Computed values

## monoclinic ZrO<sub>2</sub>, Cr<sub>Zr</sub>, spin-polarized, total moment 2 μB at charge state 0 and 3 μB at charge state -1
DD-r2SCAN results
remark: the host also self-traps holes; such values missed their lab check
vertical photoluminescence energy for hole capture at charge -1: 0.56 eV
optical ionization energy (vertical) for hole detrapping from charge 0: 3.01 eV

## monoclinic HfO2 (P21/c), Li on Hf's site, net spin 1 μB at charge -2 and 0 μB at charge -3
HISS results
remark: one charge is never the lowest (negative U); the host also self-traps holes; such values missed their lab check
vertical photoluminescence energy for hole capture at charge -3: 0.46 eV
optical ionization energy (vertical) for hole detrapping from charge -2: 3.66 eV